Calculated properties

r2SCAN+rVV10 gives InBr₃ adsorbed on α-cristobalite SiO₂(101) with 4.9 × 10¹⁴ single silanols per cm² (molecular adsorbate, areal density 0.61 nm⁻²) a deformation energy of the surface of 0.26 eV, a deformation energy of the adsorbate of 0.13 eV, an interaction energy of the deformed adsorbate and surface of -1.64 eV, a nonlocal dispersion term of the adsorption energy of -0.28 eV, a zero-point energy change on adsorption of 0.02 eV and a highest harmonic wavenumber of the adsorbate of 272 cm-1.